Computed values

r2SCAN molecular dynamics run on α-cristobalite SiO2(101) with 4.9 single silanols per nm², after adding 2.5 HCl per nm², one impact of a neutral 25 eV Ar atom, incident along the normal, on a line that passes 1.64 Å from O 0.3 Å below the top and 1.97 Å from H at the top, slab at 0 K, depths below the host's highest atom, negative above it (remark: one trajectory, not a mean) finished: depth coordinate of the projectile at time 37 fs = -0.09 Å, depth coordinate of the projectile at time 43.5 fs = 0.52 Å, depth coordinate of the projectile at time 54.8 fs = 1.31 Å, depth coordinate of the projectile at time 90.8 fs = 1.36 Å, depth coordinate of the projectile at time 165.8 fs = 0.40 Å, depth coordinate of the projectile at time 285.8 fs = -0.87 Å